First-principles data

| formula | system | method | remark | ¹⁷O quadrupolar coupling constant C_Q [MHz] |
|---|---|---|---|---|
| melt-quenched amorphous InGaZnO<sub>4</sub> (quench rate 3 K/ps) | O atom (bonded to 2 In and 1 Ga at 1.85 to 2.13 Å), no defects, quench #2 | r²SCAN with semicore states | such values missed their lab check; a learned potential made the glass | 5.98 |